Calculated properties

Formula & Symmetry & System & Functional & Remark & Result \\
\hline
amorphous In-Ga-Zn oxide (In:Ga:Zn = 2:1:1) & - & In atom (bonded to 5 O; to 6 O without the defect; 2.13 Å from the defect) at an O vacancy (charge 0; the missing O was bonded to 3 In and 1 Zn; nearest metals Zn at 1.7 Å, In at 2.1 Å, In at 2.1 Å, In at 2.6 Å and In at 3.5 Å) & LAK on r2SCAN geometries & such values missed their lab check, which had only other elements; a learned potential made the glass & ¹¹⁵In NQCC (C_Q) -212 MHz \\
monoclinic HfO$_{2}$ & P2$_{1}$/c, no. 14 & vanadium-on-hafnium substitution, net spin 0 μB at charge +1 and 1 μB at charge 0 & DD-r2SCAN & such values missed their lab check & structural relaxation energy of the q = +1 state from the atomic positions of the q = 0 state 1.04 eV; S$_{HR}$ in charge state +1, from the geometry of charge state 0 30; effective vibrational quantum ħΩ at charge +1 along the generalized coordinate Q between charge states +1 and 0 29 meV; structural relaxation energy of the q = 0 state from the atomic positions of the q = +1 state 1.27 eV; S$_{HR}$ in charge state 0, from the geometry of charge state +1 39; effective vibrational quantum ħΩ at charge 0 along the generalized coordinate Q between charge states +1 and 0 28 meV \\
clean W(110) & - & reaction MoCl5 → MoCl4* + Cl* at a full inhibitor layer of (dimethylamino)trimethylsilane (bound by SiMe3(NMe2) → SiC5H14N* + ½ H2; 2.0 per nm²), 1.48 nm² cell, gas at 10 Pa & transition-state theory on optB88-vdW//r2SCAN+rVV10 & not checked against measurements; from a constrained structure, not a true saddle; the inhibitors move aside, over an unknown barrier; the product can fall back, so it assumes a further step that takes 1 s; with estimated vibrations & lg(r$_{net}$ / s⁻¹) per site, competing pathways excluded, T = 250 °C -1.8; lg(r$_{net}$ / s⁻¹) per site, competing pathways excluded, T = 400 °C -1.2; lg(r$_{net}$ / s⁻¹) per site, competing pathways excluded, T = 550 °C -0.8 \\
hexagonal La$_{2}$O$_{3}$ & P-3m1, no. 164 & nickel-on-lanthanum substitution, in its lowest form at each charge & HSE06 hybrid DFT & the supercell may bias an open shell's anisotropy; not checked against measurements & (0/-1) charge transition level above the VBM at -1.5% hydrostatic volume change 1.694 eV; (0/-1) charge transition level above the VBM at +1.5% hydrostatic volume change 1.673 eV; ε(0/-1) − E$_{VBM}$ at -2% biaxial (001) strain 1.791 eV; ε(0/-1) − E$_{VBM}$ at +2% biaxial (001) strain 1.504 eV; (0/-1) charge transition level above the VBM at -1% strain under uniaxial stress along [100], most favorable defect orientation 1.645 eV; (0/-1) charge transition level above the VBM at +1% strain under uniaxial stress along [100], most favorable defect orientation 1.641 eV \\